Computed values

| Formula | Case | Theory | Remark | Ground-state spin multiplicity |
|---|---|---|---|---|
| gaseous Pd(acac)⁺ | cation of: (acetylacetonato)palladium | ωB97M-V//ωB97X-D3(BJ) | - | 1 |
| gaseous Ni(dmap)2⁺ | cation of: bis(1-dimethylamino-2-propoxo)nickel | ωB97M-V//ωB97X-D3(BJ) | - | 2 |
| gaseous Hf(NH3)⁺ | cation of: amminehafnium | ωB97M-V//ωB97X-D3(BJ) | - | 2 |
| gaseous GeMe⁻ | anion of: methylgermanium | ωB97M-V//ωB97X-D3(BJ) | - | 3 |
| gaseous Rh(thd)(CO)⁺ | cation of: carbonyl(2,2,6,6-tetramethyl-3,5-heptanedionato)rhodium | ωB97M-V//ωB97X-D3(BJ) | - | 2 |
| gaseous ZrBr⁻ | anion of: zirconium monobromide | ωB97M-V//ωB97X-D3(BJ) | - | 3 |
| gaseous MnCl3⁺ | rearranged, cation of: manganese trichloride | ωB97M-V//ωB97X-D3(BJ) | - | 6 |
| gaseous Rh(EtCp)(CO) | - | ωB97M-V//ωB97X-D3(BJ) | - | 1 |
| gaseous IrMeF3⁻ | anion of: trifluoro(methyl)iridium | ωB97M-V//ωB97X-D3(BJ) | - | 3 |
| gaseous IrOF⁻ | anion of: fluorooxoiridium | ωB97M-V//ωB97X-D3(BJ) | - | 2 |
| gaseous WBr4 | - | ωB97M-V//ωB97X-D3(BJ) | - | 3 |
| gaseous Mo(CO)(NO)⁻ | anion of: carbonyl(nitrosyl)molybdenum | ωB97M-V//ωB97X-D3(BJ) | spin-contaminated | 1 |